Simulation summary

* SbGaSe2Te, Br_Se (2-fold site) in a sheet, substituted fraction x = 1/8: GGA-PBEsol cell length a 3.956 angstrom, unit cell dimension b 6.960 angstrom, thickness d from the bottommost to the topmost atom 6.703 angstrom, mean dopant–neighbour distance over the 2 closest atoms 2.761 angstrom, ΔA_atom/A_atom 1.258 %
* BaTeS3 (space group Pnma, no. 62): HSE06 hybrid DFT cell length a 7.542 angstrom, unit cell dimension b 6.967 angstrom, cell parameter along the c axis 11.08 angstrom
* Ta2WMoCo8 (space group P3m1, no. 156), Nb_Ta (next to 12 Co, 3 Ta and 1 W), substituted fraction x = 1/6: r2SCAN meta-GGA cell length a 4.738 angstrom, cell parameter along the c axis 7.760 angstrom, mean dopant–neighbour distance over the 16 closest atoms 2.827 angstrom, atomic volume change ΔΩ/Ω_0 0.093 %
* Heusler HfAu2In, Cd_In, substituted fraction x = 1/8: r2SCAN meta-GGA cell length a 6.729 angstrom, mean dopant–neighbour distance over the 8 closest atoms 2.897 angstrom, atomic volume change ΔΩ/Ω_0 -0.293 %
* Ca2Pt3CuAs4 (space group P-4m2): r2SCAN meta-GGA cell length a 4.296 angstrom, cell parameter along the c axis 10.25 angstrom
* KCdCl3 (space group Imma): GGA-PBEsol cell length a 7.199 angstrom, unit cell dimension b 10.05 angstrom, cell parameter along the c axis 7.272 angstrom
* Cs2GeSe3 (space group C2/m, no. 12), As_Se (site 1 of 3), substituted fraction x = 1/18: HSE06 hybrid DFT cell length a 14.67 angstrom, unit cell dimension b 7.529 angstrom, cell parameter along the c axis 10.66 angstrom, mean dopant–neighbour distance over the 2 closest atoms 2.444 angstrom, atomic volume change ΔΩ/Ω_0 0.471 %
* CsScHgF6 (space group P312, no. 149): r2SCAN meta-GGA cell length a 5.933 angstrom, cell parameter along the c axis 6.204 angstrom
* Zn2SeMoO7 (space group P21, no. 4), P_O (site 6 of 7), substituted fraction x = 1/28: HSE06 hybrid DFT cell length a 5.181 angstrom, unit cell dimension b 8.798 angstrom, cell parameter along the c axis 7.481 angstrom, average distance from the dopant atom to the nearest neighboring atom 2.333 angstrom, atomic volume change ΔΩ/Ω_0 6.868 %
* NiAs-type aluminum arsenide (space group P63/mmc, no. 194): r2SCAN meta-GGA cell length a 3.756 angstrom, cell parameter along the c axis 5.919 angstrom
* Heusler NbRu2Al, Pd_Ru, substituted fraction x = 1/16: r2SCAN meta-GGA cell length a 6.163 angstrom, mean dopant–neighbour distance over the 8 closest atoms 2.691 angstrom, atomic volume change ΔΩ/Ω_0 0.386 %
* RaAg2SiSe4 (space group I222, no. 23): r2SCAN meta-GGA cell length a 6.946 angstrom, unit cell dimension b 7.450 angstrom, cell parameter along the c axis 8.494 angstrom, volumetric mass density 5.937 g cm⁻³, average nearest-neighbour interatomic distance 2.506 angstrom, shortest nearest-neighbor distance 2.285 angstrom
* wurtzite gallium phosphide, Nb_Ga, substituted fraction x = 1/18: r2SCAN meta-GGA cell length a 3.856 angstrom, cell parameter along the c axis 6.354 angstrom, mean dopant–neighbour distance over the 4 closest atoms 2.448 angstrom, atomic volume change ΔΩ/Ω_0 1.140 %
* HfTiS2Se2 (space group P2/m, no. 10): r2SCAN+D3(BJ) cell length a 5.984 angstrom, unit cell dimension b 3.582 angstrom, cell parameter along the c axis 6.203 angstrom, volumetric mass density 5.601 g cm⁻³, average nearest-neighbour interatomic distance 2.502 angstrom, average distance d_avg from Hf to the 6 nearest atoms 2.600 angstrom
* YScAgZn (space group F-43m, no. 216): r2SCAN meta-GGA cell length a 6.994 angstrom, volumetric mass density 5.963 g cm⁻³, average nearest-neighbour interatomic distance 3.028 angstrom, shortest nearest-neighbor distance 3.028 angstrom
* CuC2N3 (copper(I) dicyanamide) (space group Cmcm, no. 63), Sn_Cu, substituted fraction x = 1/6: r2SCAN+D3(BJ) cell length a 3.305 angstrom, unit cell dimension b 5.849 angstrom, cell parameter along the c axis 16.19 angstrom, mean dopant–neighbour distance over the 2 closest atoms 2.281 angstrom, atomic volume change ΔΩ/Ω_0 1.257 %